At the DFT (r2SCAN) level, the (112) facet of platinum tin silicide Pt5SnSi in P4/mmm, tetragonal shows a vacuum work function of 5.22 eV.

According to r²SCAN+rVV10, the (110) surface of EuRh3B in Pm-3m has a vacuum work function of 3.86 eV.

At the DFT (r2SCAN) level, the (001) facet of tantalum molybdenum nitride TaMoN2 in Pmmn, orthorhombic shows a vacuum work function of 3.63 eV.

According to DFT (r2SCAN), the (321) facet of yttrium cobalt silicide Y12Co6Si in Im-3, cubic has a vacuum work function of 3.22 eV.

At the DFT (r2SCAN) level, the (10-1) facet of W-Al compound W11Al4 in P-1, triclinic shows a vacuum work function of 4.04 eV.

According to DFT (r2SCAN), the (21-30) facet of Nb-Al compound NbAl2 in P6_3/mmc, hexagonal has a vacuum work function of 4.06 eV.

According to DFT (r2SCAN), the (100) facet of Sr-Pt-Sn compound SrPtSn in Pnma, orthorhombic has a vacuum work function of 2.39 eV.

According to DFT (r2SCAN), the (210) facet of Y-Ir-Al compound YIrAl in Pnma, orthorhombic has a vacuum work function of 3.70 eV.

According to DFT (r2SCAN), the (100) facet of Hf-Ni-Al compound Hf2Ni3Al5 in Cmc2_1, orthorhombic (non-spin-polarized) has a vacuum work function of 4.62 eV.

According to DFT (r2SCAN), the (31-1) facet of scandium titanium nitride ScTiN2 in C2/m, monoclinic has a vacuum work function of 2.39 eV.

At the r²SCAN+rVV10 level, the (103) facet of Y-Ir-In compound YIr2In7 in I4/mmm, tetragonal shows a vacuum work function of 3.80 eV.

According to DFT-PBEsol, the (101) facet of aluminum germanide Al5Ge in Cmmm, orthorhombic has a vacuum work function of 4.18 eV.

At the DFT (r2SCAN) level, the (120) surface of Hf5Se4 in I4/m shows a vacuum work function of 3.38 eV.

According to RPBE, the (012) facet of nickel iridium silicide Ni3IrSi4 in P2_1/m, monoclinic (non-spin-polarized) has a vacuum work function of 4.57 eV.

According to DFT (r2SCAN), the (10-4) facet of zirconium cobalt nitride Zr6Co2N in P2_1/c, monoclinic (non-spin-polarized) has a vacuum work function of 3.98 eV.

According to DFT (r2SCAN), the (121) facet of holmium aluminum silicide Ho2AlSi2 in Immm, orthorhombic has a vacuum work function of 3.50 eV.

At the DFT (r2SCAN) level, the (310) facet of filled beta-Mn-type Mo3Pt2N shows a vacuum work function of 4.78 eV.

According to r²SCAN+rVV10, the (111) facet of zirconium niobium oxide Zr3NbO in Pm-3m, cubic has a vacuum work function of 4.26 eV.

At the DFT (r2SCAN) level, the (112) facet of Ca-Ir-Sn compound CaIrSn2 in Cmcm, orthorhombic shows a vacuum work function of 3.93 eV.

According to DFT (r2SCAN), the (110) facet of Sc-Ni-Cu compound ScNiCu in Imma, orthorhombic (non-spin-polarized) has a vacuum work function of 3.57 eV.

According to DFT (r2SCAN), the (11-23) facet of Zr-Ru-In compound Zr3Ru4In in R-3m, rhombohedral has a vacuum work function of 3.90 eV.

According to DFT (r2SCAN), the (010) facet of barium aluminum germanide Ba3Al2Ge3 in Cmcm, orthorhombic has a vacuum work function of 2.04 eV.

According to DFT (r2SCAN), the (221) surface of Hf3CdN in Pm-3m has a vacuum work function of 3.87 eV.

According to DFT (r2SCAN), the (10-14) facet of scandium zirconium nitride ScZrN2 in R-3m, rhombohedral has a vacuum work function of 2.05 eV.